First-principles data

With r2SCAN0, we obtain for Ba4AsBiO (I4mm) a calculated minimum direct band gap of 2.058 eV.
With r2SCAN meta-GGA, we obtain for HfZrCN (Pmma) a volume of 12.3 Å3/atom.
With DD-r2SCANH, we obtain for Sc2ZnSnO6 (R3) (-1% uniaxial deformation along [0001]) a calculated minimum direct band gap of 5.895 eV.
With PBEsol+SOC, we obtain for Ti3Nb2Au (P4/mmm) a mean density of states in a window of roughly ±0.2 eV centred on EF of 1.346 states/eV per atom.
Calculations on CsAgO2 (C2/c) with DFT-LDA yield a calculated bandgap of 1.28 eV.
Calculations on ScInTe2 (R-3m) with r2SCAN meta-GGA yield a Debye temperature from elastic constants of 212.4 K.
Calculations on Zn2OS (I-42d) with MACE-MPA-0+D3(BJ) (machine-learned potential) yield a C44 of 52.34 GPa, a highest Gamma-point phonon wavenumber of the calculated cell of 424.9 cm⁻¹, a Poisson's ratio (Voigt–Reuss–Hill average) of 0.346, a polycrystalline P-wave velocity of 5.309 km s⁻¹, a transverse acoustic velocity vT in polycrystalline form of 2.579 km s⁻¹ and a Debye temperature from elastic constants of 347.7 K.
With DFT (PBEsol), we obtain for HfZrCSb (P-6m2) a bulk modulus B of 150 GPa.
With PET-MAD-S 1.6 (machine-learned potential), we obtain for Sn2SiGe3 (Cm) (remark: without LO-TO splitting) a highest optical phonon frequency at Γ of 369 cm⁻¹.
With SevenNet-0 (machine-learned potential), we obtain for TaTiRu3Co3 (P4mm) a bulk modulus B of 218 GPa.
With r2SCAN+D3(BJ), we obtain for H5NF2 (Imm2) a lowest optical phonon frequency at Γ (imaginary shown as negative) of 106.3 cm⁻¹.
Calculations on ordered Zr2.5Ti0.5Sn (I4/mmm) ([001], [110] shear strain component = +1.5%) with LAK yield a mean density of states in a window of roughly ±0.2 eV centred on EF of 1.058 states/eV per atom, a strain energy per atom of 1.282 meV atom⁻¹ and a shearing stress of 1.211 GPa.
Calculations on BePb4SSe4 (R3m) with r2SCAN meta-GGA yield a hole conductivity effective mass (directional harmonic mean) of 0.623 m_e.
With PBEsol+DMFT, we obtain for Cu3Au-type PtNi3 (biaxially strained by +2% in the (110) plane) a maximum dynamically screened moment of a d shell in the paramagnetic state of 0.355 μB, a largest instantaneous d-electron local moment of 1.063 μB and a quasiparticle mass enhancement of 2.103.
Calculations on VO2 (Pnnm) (at the lattice parameters of MnO2) with r2SCAN+SOC yield a mean density of states in a window of roughly ±0.2 eV centred on EF of 0.442 states/eV per atom, a maximum local spin moment of 1.088 μB and a magnitude of the largest atomic orbital magnetic moment of 0.021 μB.
With HSE06+D3(BJ), we obtain for NbSnS2Se2 (P-3m1) (biaxially strained by +1.2% in the (0001) plane) a calculated bandgap of 0.00 eV.